| Formula | Symmetry | Case | Theory | Remark | Result |
|---|---|---|---|---|---|
| gaseous B2Cl4 | - | name: diboron tetrachloride | binary-encounter-Bethe (BEB) theory on G0W0 levels//ωB97X-D3(BJ) | not checked against measurements | electron-impact total ionization cross section (TICS) at 12 eV 0.112 Å²; electron-impact total ionization cross section (TICS) at 15 eV 1.81 Å²; electron-impact total ionization cross section (TICS) at 20 eV 5.88 Å²; electron-impact total ionization cross section (TICS) at 30 eV 11.5 Å²; electron-impact total ionization cross section (TICS) at 50 eV 15.9 Å²; electron-impact total ionization cross section (TICS) at 70 eV 16.6 Å² |
| amorphous GaZnO_x (Ga/Zn = 2/1) | - | Ga atom (bonded to 4 O; 3.44 Å from the defect) at an O vacancy holding two H (charge +2; as one H on metal and a hydroxyl; the missing O was bonded to 2 Ga and 2 Zn; nearest metals Ga at 1.7 Å, Ga at 2.3 Å, Zn at 2.4 Å, Zn at 2.5 Å and Ga at 3.5 Å) | LAK on r²SCAN geometries | such values missed their lab check; a learned potential made the glass | ⁷¹Ga C_Q 22.6 MHz |
| 4H-SiC | - | boron-for-carbon substitution adjacent to a boron-for-silicon substitution, 4H polytype, charge -1, Cs symmetry, atom: the defect's B nearest to Si, with 3 Si and 1 B as neighbours | r²SCAN | - | highest local vibrational mode (LVM) frequency with only this atom allowed to move 779 cm-1; Einstein wavenumber along the intermediate principal axis (all other atoms fixed) 770 cm-1; single-atom vibrational frequency in the softest direction with all other atoms frozen 538 cm-1 |
| SiF₃CH₃* → SiF₂CH₃* + F* elementary reaction on Si-terminated ZrSi₂ ((021) facet, axes c < a < b) | - | - | harmonic transition-state theory on r²SCAN+rVV10//rev-vdW-DF2 | the same calculation in rev-vdW-DF2 missed its lab check on barriers; DFT didn't follow the whole path | decadic logarithm of the forward rate coefficient in s⁻¹ at 200 °C 7.1; decadic logarithm of the forward rate coefficient in s⁻¹ at 300 °C 7.9; decadic logarithm of the forward rate coefficient in s⁻¹ at 400 °C 8.4; log10 k_b (s⁻¹ per site, unit coverages) at 300 °C 1.8; log10 of the reactive uptake coefficient per gas-surface collision at T = 300 °C -5.1 |
| pristine Cu₂O(111) | - | Cl atom (bonded to Cu of the surface) of reacted SiCl4 (split into Cl3Si (on Cu and O) and Cl (on Cu)), at a coverage of 0.81/nm² | r²SCAN ΔSCF on r²SCAN+rVV10 geometries | not checked against measurements; another termination may be more stable; the surface is metastable, as it has a lower form; includes a rearrangement of the slab; other products may be lower | Cl 2p3/2 binding energy minus that of Cl bonded to Si in gaseous SiCl₄ -3.63 eV; initial-state component of the Cl 2p3/2 binding energy shift with respect to Cl bound to Si in gaseous SiCl₄ -1.27 eV; final-state component ΔE_final of the Cl 2p3/2 shift from Cl bonded to Si in SiCl₄ gas -2.36 eV |
| initially bare amorphous InGaZnO₄, with O replaced by 2 F at 0.9 per nm² | - | recoil ejection of GaF from the surface, kick along the outward normal to the group GaF as a whole with ligands that it shared with its neighbours, which has 3 Ga-O, 1 Ga-F and 1 F-In bonds to the surface and whose Ga lies 1.48 Å below the highest atom, 1.16 nm² cell at 0 K, one trajectory after a recoil of 17.18 eV, the departing fragment being the kicked atoms with any ligands that hung on them, less any that have broken away | r²SCAN molecular dynamics | a learned potential made the glass | sphere-projected magnetic moment of the leaving fragment at 8.75 fs 0.00 Bohr magnetons; sphere-projected magnetic moment of the leaving fragment at 18.06 fs 0.00 Bohr magnetons; sphere-projected magnetic moment of the leaving fragment at 27.95 fs 0.00 Bohr magnetons; sphere-projected magnetic moment of the leaving fragment at 39.19 fs 0.00 Bohr magnetons; sphere-projected magnetic moment of the leaving fragment at 51 fs 0.00 Bohr magnetons; sphere-projected magnetic moment of the leaving fragment at 65.31 fs 0.00 Bohr magnetons |
| bare CoSi2(111), ending in a Si-Co-Si trilayer | - | ordered monolayer of the thiol C8H18S (R-SH → RS* + ½ H2, R = octyl), packing density 3.28 molecules/nm², 2 per supercell | optB88-vdW on rev-vdW-DF2 geometries | not checked against measurements; noisy by about 0.05 eV | bare-substrate work function 5.31 eV |
| a single Mg adatom at a B step (with a triangular microfacet) of Ir(111) | - | - | PBEsol | - | E(step foot) − E(terrace) -0.711 eV |
| monoclinic HfO₂ | P2₁/c, monoclinic | nitrogen-for-oxygen substitution adjacent to an oxygen-site vacancy, at O sites with 3 Hf neighbors (average 2.08 Å) and 3 Hf neighbors (average 2.08 Å), spin moment 0 μB in the +3 charge state and 1 μB in the +2 charge state, with the +2 charge state in a metastable structure | HISS | one charge is never the lowest (negative U); such values missed their lab check | E_em^vert (e⁻ capture, initial q = +3) 0.95 eV; vertical photoionization energy for electron emission from charge state +2 3.57 eV |
| NbSi₂ | P6₂22, hexagonal | silver diffusion via vacancies, substitutional on the Nb site, paired with V_Nb | RPBE on r²SCAN geometries | not checked against measurements; an upper bound; activation energies built on it missed their lab check | 3D migration barrier 4.54 eV; energy of the highest solute–vacancy exchange transition state above the lowest-energy solute–vacancy pair 3.24 eV |
| IrCl(CO)₃* → Ir(CO)₃* + Cl* step on IrSi(011) with Si termination, axes b < a < c, and 19.1 Ir per nm² preadsorbed | - | slab cell with a surface area of 1.57 nm² | r²SCAN+rVV10//rev-vdW-DF2 | the same calculation in rev-vdW-DF2 missed its lab check on clean surfaces' barriers; the clean surface's value is doubtful; it binds differently on the clean surface; the top lies below the separated reactants or products | ΔE_a,app (covered − clean), with gas-phase reference states -0.74 eV |
| alpha-GaN | - | indium-for-gallium substitution adjacent to a magnesium-for-gallium substitution, charge 0, spin 1/2, about C1 symmetry, nucleus: N with 3 Ga at 1.91 Å and 1 Mg at 2.05 Å, with the most spin | PBEsol on HSE06 geometries | may not be the lowest state of this charge; the cell is far too small for this state; not a gapped ground state in this method; sensitive to the k-mesh | ¹⁴N isotropic hyperfine coupling constant 1.14 MHz; nitrogen-14 anisotropic hyperfine parameter (A∥ − a)/2 2.33 MHz; ¹⁴N nuclear quadrupole coupling constant -1.63 MHz; spin-up minus spin-down electron count in the atom's Voronoi cell 0.051 electrons |